We ran r2SCAN meta-GGA on CuMg2GaS4 (space group I-42m) and found that its r2SCAN electronic dielectric constant is 5.23.